Formula, Symmetry, System, Functional, Theoretical excitation energy of the lowest bright exciton (using the G0W0 quasiparticle gap) [eV]
Na₃VO₃S, "R3c, #161", gap: G0W0, "the Bethe-Salpeter equation (on r2SCAN's bands, from G0W0's gap)", 3.84
KP2N3F2, Pnc2, gap: G0W0, "the Bethe-Salpeter equation (on r2SCAN's bands, from G0W0's gap)", 6.75